Calculated properties

crystal & space group & method & cell volume per atom [A^3/atom] \\
\hline
Ga5Ge2Bi & C2/m, No. 12 & r2SCAN & 25.9 \\